{"compound": "Cs₂BaSrAsSb", "space_group": "Pmm2", "method": "HSE", "remark": "doubtful: it includes the strain energy of another functional's geometry", "energy of mixing ΔE_mix (reference states: Cs₂Sr₂AsSb and Cs₂Ba₂AsSb, both in space group P4mm) [meV/atom]": 9.038}
{"compound": "C15 ZrCo₂", "method": "HSE", "electronic density of states near the Fermi level (within about 0.2 eV) [states/eV per atom]": 0.834}
{"compound": "LuCoIrGe₂", "space_group": "I-4m2", "system": "+0.75% (001) biaxial strain", "method": "r²SCAN", "atomic volume [Å³ per atom]": 16.3}
{"compound": "MgAu₂Al", "space_group": "P4/mmm", "method": "GGA-PBEsol", "heat of formation [eV per atom]": -0.50}
{"compound": "Ir₆Zn₃ZrAl₂", "space_group": "Immm", "system": "-1.5% (100) biaxial strain", "method": "HISS", "electronic density of states near the Fermi level (within about 0.4 eV) [states/eV per atom]": 0.158, "energy difference ΔE with respect to the unstrained lattice [meV/atom]": 9.910, "avg. in-plane stress (+ = tension) [GPa]": -7.918}
{"compound": "Rb₂AgCuTe₂", "space_group": "P-6m2", "method": "PET-MAD-S 1.6+D3(BJ) (machine-learned potential)", "remark": "without LO-TO splitting", "highest-frequency Γ mode without LO–TO splitting [cm-1]": 173}
{"compound": "InPd5As", "space_group": "P4/mmm", "method": "r²SCAN", "electronic density of states near the Fermi level (within about 0.2 eV) [states/eV per atom]": 0.158}
{"compound": "Ta₈Ag", "space_group": "I4/mmm", "method": "GGA-PBEsol", "atomic volume [Å³ per atom]": 17.6}
{"compound": "SrGa₂S₂Se₂", "space_group": "Cccm", "method": "HSE", "computed energy gap [eV]": 3.25}
{"compound": "Si₃GeTe₄I₄", "space_group": "P1", "method": "rVV10", "remark": "doubtful: it relaxed to a cell whose proportions differ from the given one's by over 8%", "electron band mass [m_e]": 0.13}
{"compound": "MgZnTe₂", "space_group": "I-42d", "system": "+1% (110) biaxial strain", "method": "GGA-PBEsol", "computed E_g^dir [eV]": 1.663}
{"compound": "Mo₆IrAl", "space_group": "P4/mmm", "method": "PET-MAD-S 1.6 (machine-learned potential)", "remark": "without LO-TO splitting", "highest-frequency Γ mode without LO–TO splitting [cm-1]": 311}
{"compound": "Hg₂SiSe₂S₂", "space_group": "P1", "method": "GGA-PBEsol", "bulk elastic modulus [GPa]": 36}
{"compound": "ZrTi2Ag3Zn3In3", "space_group": "Cmm2", "method": "WC", "electronic density of states near the Fermi level (within about 0.4 eV) [states/eV per atom]": 0.533}
{"compound": "MgGa₂S₂Te₂", "space_group": "C2", "method": "AK13", "mean electronic dielectric constant ε_∞": 5.408, "zero-frequency electronic refractive index (directional average)": 2.325}
{"compound": "YScSe₂", "space_group": "P4/mmm", "method": "PET-OMat-S (machine-learned potential)", "modulus of rigidity (Hill average) [GPa]": 22.56, "Young's modulus E in the Hill approximation [GPa]": 61.45, "C11 [GPa]": 107.7, "C12 [GPa]": 91.95, "C13 [GPa]": 23.39, "C33 [GPa]": 175.6}
{"compound": "K₄NiP₂S₈", "space_group": "P-1", "method": "r2SCAN+rVV10", "atomic volume [Å³ per atom]": 25.0}
{"compound": "V₃S₂", "space_group": "I4/mmm", "system": "at the lattice parameters of Ta₃S₂", "method": "r2SCAN+rVV10", "⟨d_NN⟩ [Å]": 2.432, "V-site bond distance averaged over the first neighbor shell [Å]": 2.655}
{"compound": "SrMgZn₂HF₇", "space_group": "Amm2", "method": "PET-MAD-S 1.6+D3(BJ) (machine-learned potential)", "maximum zone-centre vibrational frequency of the computational cell [cm-1]": 1366}
{"compound": "CaLaMg4", "space_group": "Immm", "method": "vdW-DF2", "computed energy gap [eV]": 0.00}
{"compound": "Cu₂CrS₄", "space_group": "P-42m", "system": "-1% (001) biaxial strain", "method": "r2SCAN+rVV10", "atomic volume [Å³ per atom]": 19.6}
{"compound": "MgTi2O4", "space_group": "Cmcm", "method": "HSE", "atomic volume [Å³ per atom]": 9.7}
{"compound": "BaPdAgCd", "space_group": "R3m", "method": "r²SCAN", "atomic volume [Å³ per atom]": 26.9}
{"compound": "Ca₃MgN", "space_group": "Pm-3m", "method": "HSE12+SOC", "remark": "without LO-TO splitting", "highest-frequency Γ mode without LO–TO splitting [cm-1]": 274}
{"compound": "RuCd2", "space_group": "P4/mmm", "method": "MACE-MPA-0 (machine-learned potential)", "atomic volume [Å³ per atom]": 22.3}
{"compound": "Ba₃Sr", "space_group": "P-6m2", "method": "r²SCAN", "wavenumber of the lowest-lying optical phonon at the Brillouin zone centre (negative if imaginary) [cm-1]": 13.23}
{"compound": "AlHf₄N₄", "space_group": "I4/m", "method": "PET-OMat-S (machine-learned potential)", "C44 [GPa]": 83.94, "ν (Hill average)": 0.328, "polycrystalline longitudinal elastic wave velocity v_l [km/s]": 4.821, "transverse sound velocity v_t of the polycrystalline aggregate [km/s]": 2.439, "θ_D^el [K]": 350.7}
{"compound": "Ti₂NbC₂Si", "space_group": "P6₃mc", "method": "GGA-PBEsol", "heat of formation [eV per atom]": -0.84}
{"compound": "Au3SnBi2", "space_group": "Fmmm", "method": "DFT-LDA", "atomic volume [Å³ per atom]": 23.8}
{"compound": "ZrCo₂P₂", "space_group": "P-3m1", "system": "uniaxially strained by +1% along [11-20]", "method": "r²SCAN", "average Poisson strain [%]": -0.310}
{"compound": "Cs₂SrMnBr₆", "space_group": "Fm-3m", "method": "LDA+U+SOC", "net magnetic moment μ [μB/atom]": 0.50}
{"compound": "CaRu₂GeAs", "space_group": "I4mm", "system": "-0.5% (100) biaxial strain", "method": "GGA-PBEsol", "electronic density of states near the Fermi level (within about 0.2 eV) [states/eV per atom]": 0.542, "energy difference ΔE with respect to the unstrained lattice [meV/atom]": 0.574, "avg. in-plane stress (+ = tension) [GPa]": -1.074}